1. hexagonal Ti6CoSe2 (P-62m, #189): r²SCAN average volume per atom 15 Å³/atom
2. monoclinic Mg2Bi2O7 (C2/m, #12): HSE average volume per atom 15 Å³/atom
3. Ag5InF8 (I-4): SevenNet-0 (machine-learned potential) average volume per atom 14 Å³/atom
4. monoclinic LuScSi2O7 (C2, #5): r²SCAN average volume per atom 12 Å³/atom
5. cubic ordered ZnSe0.75S0.25 (P-43m, #215): GGA-PBEsol average volume per atom 22 Å³/atom
6. Al5As2P3 (R3m): DFT-LDA average volume per atom 21 Å³/atom
7. rhombohedral BaSeSO6 (R3, #146), biaxial ε∥ = +0.8%, (0001) plane: rVV10 average volume per atom 23 Å³/atom
8. tetragonal TiNbAu (P4/nmm, #129): HISS+SOC average volume per atom 17 Å³/atom